DFT results

- MgLuAu2Zn2 (P-3m1): PET-OMat-S (machine-learned potential) formation energy -0.56 eV per atom
- SnTiO3 (P21/m): rVV10 formation energy -2.51 eV per atom